* CuO6PdRh2 (#65): r2SCAN+U reflectance at 450 nm 35 %, reflectance at 550 nm 30 %, reflectance at 633 nm 31 %, reflectance at 650 nm 30 %